Computed values

Formula & Case & Functional & Remark & ¹⁷O quadrupolar coupling constant C_Q [MHz] \\
\hline
underdense amorphous InGaZnO$_4$ of density 4.75 g/cm³ & O atom (bonded to 1 In, 1 Ga and 1 Zn; 2.62 Å from the defect) at an O vacancy (charge 0; the missing O was bonded to 1 In, 1 Ga and 1 Zn; nearest metals In at 1.5 Å, Zn at 1.7 Å, Ga at 2.7 Å, Zn at 2.9 Å and Zn at 3.5 Å) & HSE06 on r²SCAN geometries & such values missed their lab check; a learned potential made the glass; includes a lasting rearrangement of the glass & 5.13 \\